With HISS, we obtain for H interstitial in amorphous InGaZnO4 (cooling rate 3 K/ps) (168-atom supercell, sample 3, EF at the CBM, referenced to ½H2) (remark: a learned potential made the glass; the activation energy is too high, to judge by measurements) a lowest formation energy plus long-range migration barrier (charge +1) of 0.68 eV.
Calculations on interstitial H in amorphous In-Ga oxide (In:Ga = 1:2) (180-atom sample no. 3, Fermi level at the conduction band minimum, against ½H2) with HISS (remark: a learned potential made the glass; the activation energy is too high, to judge by measurements) yield a lowest formation energy plus long-range migration barrier (charge +1) of 0.85 eV.
Calculations on interstitial H in amorphous In-Ga-Zn-O with an In:Ga:Zn atomic ratio of 1:3:6 (154-atom supercell, sample 8, EF at the CBM, referenced to ½H2) with hybrid DFT (HSE06) (remark: a learned potential made the glass; the activation energy is too high, to judge by measurements) yield a lowest formation energy plus long-range migration barrier (charge +1) of 0.42 eV.